DFT results

Within hybrid DFT (HSE06), Si_3≡Si• + F near the HfSiO$_{4}$/Si(001) interface (depth 0.7 Å in the Si, upper (001) face against HfSiO$_{4}$, interface 1) (remark: one site in one model; shallow levels aren't counted; a lower structure may be missing) is found to have a q for all E$_{F}$ within the Si band gap of 0.00 e.